Calculations on Ga1 Y1 Zn1 (space group Imm2, #44) with PET-OMAD-S (machine-learned potential) (remark: without LO-TO splitting) yield a top optical phonon of 223 cm⁻¹.